Simulation summary

Crystal, Symmetry, Case, Method, Remark, Seebeck coefficient at 900 K (doping 1e+18 per cm³) [μV/K], Seebeck coefficient at 900 K (doping 1e+19 per cm³) [μV/K], Seebeck coefficient at 900 K (doping 1e+20 per cm³) [μV/K], Seebeck coefficient at 900 K (doping 1e+21 per cm³) [μV/K]
SiS2-type beryllium iodide, -, negative charge carriers (e⁻), HSE06 with spin–orbit coupling, -, -666, -468, -273, -109
orthorhombic calcium bismuth tantalate, -, hole carriers, r2SCAN with spin–orbit coupling, "The holes are so heavy that they may hop rather than move in bands, which the calculation assumes", 840, 642, 443, 244
SrCaGe, Pnma, negative charge carriers (e⁻), r2SCAN with spin–orbit coupling, "The undoped crystal's own electrons and holes change the coefficient by 10 μV/K or more up to 10¹⁸ per cm³ at 900 K, and the second set's often at heavier doping and lower temperature too. Those values hang on the gap, and on giving electrons and holes the same relaxation time. r2SCAN usually makes a gap too narrow. HSE06 gives these bands a gap of 0.86 eV", -354, -344, -187, -107
Sr2Zn3(PO4)2(TeO3)2, P21/c, negative charge carriers (e⁻), r2SCAN with spin–orbit coupling, -, -687, -489, -293, -109
RbNdTa2O7, P4/mmm, holes, hybrid DFT (HSE06), -, 813, 615, 417, 226
SrLa5F17, P1, hole carriers, r2SCAN with spin–orbit coupling, -, 843, 645, 447, 252
Ag2Cu2TiS4, I-42m, hole carriers, HSE06 with spin–orbit coupling, -, 770, 572, 375, 187
ordered GaSb0.125As0.875, F-43m, hole carriers, HSE06 with spin–orbit coupling, -, 566, 397, 216, 89
SnP2Se3S3, R3, hole carriers, HSE06 with spin–orbit coupling, -, 729, 532, 334, 138
Sr3Ga2P4, C2/c, negative charge carriers (e⁻), r2SCAN with spin–orbit coupling, -, -728, -531, -336, -157
Sr2SiO4 (strontium orthosilicate), Fddd, hole carriers, HSE06 with spin–orbit coupling, -, 807, 609, 410, 213
YCuS2, P212121, hole carriers, HSE06 with spin–orbit coupling, -, 737, 539, 344, 166